| Formula | System | Theory | Remark | Δ(migration barrier) vs r2SCAN, 10 Å from the lowest-energy site [eV] |
|---|---|---|---|---|
| an extra Ag atom in amorphous HfSiO4 | charge +1, mean over cells | RPA on r²SCAN's orbitals | not checked against measurements; a learned potential made the glass; from 1 of 3 cells | 0.11 |